Calculated properties

Task: estimate the r2SCAN result for the point defect N(O) (3-fold site) in MgNi4O8 in R-3m (1 of 16 replaced) (remark: not the ground state).
Answer: lattice parameter a 5.660 Å, lattice parameter c 14.53 Å, average distance from the dopant site to its 3 nearest neighbors 1.860 Å and ΔV_atom/V_atom 0.098 %

Q: What does r2SCAN give for Al substituting for Ga in Ta2MoGa in P4/mmm (1 in 8)?
A: The lattice parameter a is 3.340 Å, the lattice parameter c is 5.937 Å, the average distance from the dopant site to its 14 nearest neighbors is 2.976 Å and the ΔV_atom/V_atom is 0.163 %.